Simulation summary

[r²SCAN] Ca2Mn2As2O (C2/m): net magnetic moment μ = 0.00 μ_B/atom
[r2SCAN+rVV10] cubic Er2ZnS4 (Fd-3m): mass per unit volume = 5.51 g/cc
[HSE06] orthorhombic BaLaCuSe3 (Pnma): theoretical band-gap energy = 1.97 eV
[HSE06] orthorhombic GeSb2O5 (Cmc21): net magnetic moment μ = 0.00 μ_B/atom
[r²SCAN] orthorhombic La3Pd2Al9 (Immm): heat of formation = -0.63 eV atom⁻¹
[r²SCAN] tetragonal ThSnPo (I4/mmm): mass per unit volume = 9.91 g/cc, ΔE vs. competing phases = -106 meV/atom, cohesive energy (E_coh) = 4.73 eV atom⁻¹, Fermi-level density of states = 0.17 per eV per atom
[HSE06 with spin-orbit coupling] monoclinic BaAlO(BO3) (P21/c): difference between the direct and fundamental band gaps (HSE06+SOC) = 0.25 eV, spin–orbit lowering of the HSE06 gap Eg = 0.01 eV
[r²SCAN] triclinic Na3GeO3(NH2) (P-1): net magnetic moment μ = 0.00 μ_B/atom
[r2SCAN+rVV10] orthorhombic strontium zirconium selenide (SrZrSe3) (Pnma): cell volume per atom = 25.8 A^3/atom
[r²SCAN] rhombohedral SmBi3O6(0001) (R3): surface energy = 0.36 J/m²
[r²SCAN] hexagonal Y3Tl (P63/mmc): mass per unit volume = 6.72 g/cc, ΔE vs. competing phases = 62 meV/atom, cohesive energy (E_coh) = 3.87 eV atom⁻¹, Fermi-level density of states = 0.72 per eV per atom
[r2SCAN+rVV10] tetragonal Ag2InGaS4 (I-4): cell volume per atom = 22.7 A^3/atom
[G0W0@r2SCAN] monoclinic Sc2Ti3O9 (C2/m): theoretical difference between the direct and fundamental G0W0 band gaps without excitonic effects = 0.13 eV
[r²SCAN] monoclinic Na3Zn2SbO6(131) (C2/m): ionization potential = 5.01 eV
[r²SCAN] tetragonal CaNiAs(101) (I41md), no spin: surface energy = 1.15 J/m²
[HSE06+TS (on r2SCAN+rVV10's structures)] orthorhombic TaPtTe5 (Cmcm), scheme: MBD-FI, parts: layers: interlayer binding energy at the HSE06+TS level = 23.1 meV Å⁻²
[PBEsol] monoclinic Ti8Si(11-3) (C2/m): work function = 3.84 eV
[r²SCAN] monoclinic ZrNbO4F (Cc): theoretical band-gap energy = 3.70 eV
[r²SCAN] MgAl2GeN4 (I-42m): net magnetic moment μ = 0.00 μ_B/atom
[r²SCAN] cubic NbGe32Si31 (P-43m) (remark: the magnetic order is undecided): net magnetic moment μ = 0.02 μ_B/atom
[r2SCAN+rVV10] orthorhombic Ti2AlGe3 (Amm2): incompressibility = 123 GPa
[r²SCAN] monoclinic Au8NbO4(AsO4)7 (C2): cell volume per atom = 15.7 A^3/atom
[r²SCAN] Ta3GaN (Cmcm): shear modulus = 108 GPa, Young's modulus = 283 GPa
[r2SCAN+U] triclinic Li5Mn9TiO20 (P1): site magnetic moment (max.) = 3.33 Bohr magnetons, Js = 0.00 T, abs(P(EF)) = 30 %, energy gain of the FM state over the most stable alternative spin configuration = -14 meV per magnetic atom